Calculated properties

* orthorhombic Co₄Fe₄NiPt (No. 38), under an applied pressure of 15 GPa: r²SCAN N(E) within ~0.2 eV of E_F 0.679 states/eV per atom, degree of spin polarisation around E_F -67.13 %, largest single-site spin moment (m_max) 2.883 Bohr magnetons
* tetragonal NbRh₅V₄ (No. 123), +2.4% [100] uniaxial strain, lateral dimensions fixed: GGA-PBEsol N(E) within ~0.2 eV of E_F 1.120 states/eV per atom, ΔE vs. the undeformed cell 9.863 meV/atom, stress along the uniaxial loading direction (positive for tension) 9.400 GPa
* tetragonal AlCu₃Ni (No. 107), under an applied pressure of 5 GPa: SG4 N(E) within ~0.2 eV of E_F 0.427 states/eV per atom
* tetragonal AgCo₂Cu (No. 99): r²SCAN N(E) within ~0.2 eV of E_F 0.552 states/eV per atom, mean Fermi velocity ⟨v_F⟩ 5.160 10⁵ m/s, degree of spin polarisation around E_F -51.01 %, largest single-site spin moment (m_max) 1.958 Bohr magnetons, orbital magnetic moment of the most magnetic element 0.087 Bohr magnetons
* tetragonal Co₃Pt (No. 139), -1.5% uniaxial deformation along [001]: AM05 N(E) within ~0.2 eV of E_F 1.078 states/eV per atom, degree of spin polarisation around E_F -73.33 %, largest single-site spin moment (m_max) 1.831 Bohr magnetons
* tetragonal molybdenum monophosphide (No. 109): r²SCAN N(E) within ~0.2 eV of E_F 0.565 states/eV per atom, mean Fermi velocity ⟨v_F⟩ 4.216 10⁵ m/s
* tetragonal AlGeIr₂Mn₂Ti₂ (No. 115): optB86b-vdW N(E) within ~0.2 eV of E_F 0.709 states/eV per atom, degree of spin polarisation around E_F -48.14 %, largest single-site spin moment (m_max) 0.404 Bohr magnetons
* orthorhombic In₃Te (No. 44): vdW-DF3-opt2 N(E) within ~0.2 eV of E_F 0.367 states/eV per atom, mean Fermi velocity ⟨v_F⟩ 8.434 10⁵ m/s
* monoclinic PbPt₂S₃Se₃ (No. 8): HSE N(E) within ~0.2 eV of E_F 0.050 states/eV per atom
* rhombohedral Rh₃Y₂Zr₂ (No. 166), ε_biax = +1% in the (0001) plane: GGA-PBEsol N(E) within ~0.2 eV of E_F 0.672 states/eV per atom, ΔE vs. the undeformed cell 1.539 meV/atom, avg. in-plane stress (+ = tension) 1.307 GPa
* tetragonal Fe₂InS₂ (No. 139): GGA-PBEsol N(E) within ~0.2 eV of E_F 0.295 states/eV per atom
* Zr6FeGaSn (P-6), -2% biaxial strain in the (0001) plane: LAK N(E) within ~0.2 eV of E_F 1.100 states/eV per atom
* orthorhombic ordered Hf₀.₅Zr₁.₅MoGe₂ (No. 38): GGA-PBEsol N(E) within ~0.2 eV of E_F 0.324 states/eV per atom
* trigonal Al₂AsB₂N₃ (No. 156): DFT-LDA N(E) within ~0.2 eV of E_F 0.121 states/eV per atom
* Y3Ir (Cmcm), at 6 GPa: TM N(E) within ~0.2 eV of E_F 1.058 states/eV per atom
* orthorhombic AuBi₄Pd₅ (No. 71), under an applied pressure of 4 GPa: GGA-PBEsol N(E) within ~0.2 eV of E_F 0.434 states/eV per atom
* tetragonal GdNSc₂Zn (No. 123): GGA-PBEsol N(E) within ~0.2 eV of E_F 0.791 states/eV per atom, degree of spin polarisation around E_F -24.22 %, largest single-site spin moment (m_max) 6.869 Bohr magnetons, G_Hill 65.12 GPa, Young's modulus (Voigt–Reuss–Hill average) 160.5 GPa, single-crystal elastic constant C11 186.3 GPa
* hexagonal C₂SeSnZr₄ (No. 187): mBEEF N(E) within ~0.2 eV of E_F 0.348 states/eV per atom
* rhombohedral Ag₃Al₃Ni (No. 160): r²SCAN N(E) within ~0.2 eV of E_F 0.343 states/eV per atom
* A15 Nb₃Si (No. 223): DFT-LDA N(E) within ~0.2 eV of E_F 1.369 states/eV per atom
* cubic Br₃HgRb (No. 221), in the CsHgBr₃ lattice: TPSS N(E) within ~0.2 eV of E_F 0.168 states/eV per atom
* Mo (Im-3m), -2.25% biaxial strain in the (111) plane, other dimensions held: DFT-LDA N(E) within ~0.2 eV of E_F 0.616 states/eV per atom, mean Fermi velocity ⟨v_F⟩ 8.188 10⁵ m/s
* PtCu5Al4 (P3m1): HISS (remark: doubtful) N(E) within ~0.2 eV of E_F 0.230 states/eV per atom
* CdPbPSb (I212121), on the lattice of CdPbAsSb: DFT-LDA N(E) within ~0.2 eV of E_F 0.136 states/eV per atom
* tetragonal CoGa₅Lu (No. 123), +0.8% uniaxial deformation along [110]: r²SCAN N(E) within ~0.2 eV of E_F 0.258 states/eV per atom, ΔE vs. the undeformed cell 0.431 meV/atom, stress along the uniaxial loading direction (positive for tension) 1.081 GPa
* Sr4AuHg3 (Pmm2): HSE N(E) within ~0.2 eV of E_F 0.637 states/eV per atom
* orthorhombic In₃LaPd₂RhY₂ (No. 38): mBEEF N(E) within ~0.2 eV of E_F 0.691 states/eV per atom
* SnPtS3Te (P3m1), -0.8% uniaxial strain along [11-20]: r²SCAN+rVV10 N(E) within ~0.2 eV of E_F 0.237 states/eV per atom, ΔE vs. the undeformed cell 0.488 meV/atom, stress along the uniaxial loading direction (positive for tension) -0.686 GPa
* trigonal AgCu₈ (No. 162): OFR2 (remark: doubtful) N(E) within ~0.2 eV of E_F 0.268 states/eV per atom
* tetragonal Ag₄Ca₅Pd (No. 123): DFT-LDA N(E) within ~0.2 eV of E_F 0.589 states/eV per atom
* hexagonal trinickel carbide (No. 182), ε_biax = +2.25% in the (101̄0) plane: GGA-PBEsol N(E) within ~0.2 eV of E_F 0.652 states/eV per atom, ΔE vs. the undeformed cell 8.709 meV/atom, avg. in-plane stress (+ = tension) 6.604 GPa
* orthorhombic Ge₂MoSi₄Ti₂ (No. 21): DFT-LDA N(E) within ~0.2 eV of E_F 0.309 states/eV per atom